DFT results

1. PdTaF6, Cl substituting for F (site 1 of 2) in a sheet, 1 in 24: r2SCAN substitution energy 1.85 eV
2. Rb2Li2ThO4 (space group C2/m), N substituting for O (4-fold site), 1 in 16: DD-RSH-CAM (remark: doubtful) calculated largest energy gap near the Fermi level 4.743 eV
3. Sr2ZnO3 (space group Immm), S substituting for O (next to 1 Zn), 1 in 15: BLYP+D3 (remark: doubtful: it includes the strain energy of another functional's geometry) substitution energy 2.43 eV
4. cobalt arsenide sulfide (space group Pca2_1), (010)-oriented surface, t_film = 16.5 Å: HSEsol calculated direct band gap 1.102 eV
5. hafnium cobalt germanide HfCo4Ge6 (space group I-42m), (100)-oriented surface, t_film = 9.2 Å: PBEsol WF 4.56 eV
6. K2Na2CuPdS4 (space group Cm): PET-OMAD-S (machine-learned potential) ΔEf -0.81 eV per atom
7. ClFRb (space group I4/mmm), neutral point defect Vac_F, cell size N_atoms = 30: HSE06 calculated largest energy gap near the Fermi level 2.535 eV, calculated occupied-unoccupied gap 2.535 eV, total spin moment ms of the cell 1 Bohr magnetons, max. atomic spin moment ms 0.497 Bohr magnetons
8. CaRuO3 (space group Pnma), (001) surface, 10.6 Å film: r²SCAN+rVV10 net spin moment 0.40 μB/atom
9. Mo2Se5Te3W2 (space group Pm), neutral point defect Vac_Se (site 1 of 5), cell size N_atoms = 24: HSE06 calculated largest energy gap near the Fermi level 0.906 eV, calculated occupied-unoccupied gap 0.906 eV
10. Sr2Au2Bi intermetallic (space group P4/mbm), point defect Pt_Au, 1 in every 12 substituted: r2SCAN substitution energy -0.04 eV
11. Al2GaP2Sb (space group I-4m2), point defect Hg_Ga, 1 in every 5 substituted: SevenNet-l3i5 (machine-learned potential) substitution energy 1.05 eV
12. VMo3 intermetallic (space group Immm): HSE06 mean density of states in a window of roughly ±0.2 eV centred on EF 0.389 states/eV per atom, mean carrier speed at the Fermi energy 8.054 10⁵ m/s
13. magnesium beryllium cadmium telluride MgBeCd2Te4 (space group Cm), (010)-oriented surface, t_film = 11.0 Å: HSE06 E_vac − E_CBM 3.25 eV
14. TaPtAl (space group F-43m), (110) surface, 19.1 Å film: r2SCAN mean NN distance 2.576 angstrom, vertical distance between the film's topmost and bottommost nuclei 17.03 angstrom, min. internuclear distance 2.461 angstrom
15. scandium sulfide Sc6S5 (space group C2/m), (110)-oriented surface, t_film = 5.2 Å: HISS mean density of states in a window of roughly ±0.2 eV centred on EF 0.457 states/eV per atom
16. CHf2N3Ta2 (space group P-3m1), (11-20)-oriented surface, t_film = 6.1 Å: HSE06 (remark: doubtful: it includes the strain energy of another functional's geometry) surface energy 2.78 J/m²
17. magnesium vanadium chloride MgV2Cl6 (space group C2/m), two-dimensional structure, 2 layers thick: HSE06+D3(BJ) (remark: not the ground state) calculated band gap 4.15 eV
18. magnesium carbodiimide, (11-20) slab, about 8 Å thick, with cadmium in place of the outermost magnesium: LDA ionization potential 5.39 eV
19. radium lanthanum osmium oxide Ra2LaOsO6 (space group Fm-3m), (110)-oriented surface, t_film = 6.1 Å: HSEsol (remark: not the ground state) calculated band gap 1.31 eV
20. ordered Ta0.2Nb0.8Mo (space group P4/mmm), (110)-oriented surface, t_film = 9.0 Å: r2SCAN WF 4.51 eV
21. Al5As3GaSb3 (space group Pm): HSE06 a 7.259 angstrom, b-axis lattice constant 4.188 angstrom, lattice constant c 10.24 angstrom
22. manganese germanide Mn2Ge (space group P6_3/mmc), point defect Ga_Ge, 1 in every 12 substituted: PBEsol substitution energy 0.15 eV
23. MgPb2SSe2 (space group Imm2), (010)-oriented surface, t_film = 11.8 Å: r2SCAN surface energy 0.15 J/m²
24. hafnium triselenide (space group P2_1/m), point defect Mg_Hf, 1 in every 8 substituted: MACE-MPA-0 (machine-learned potential) (remark: doubtful: it includes the strain energy of another functional's geometry) substitution energy 2.47 eV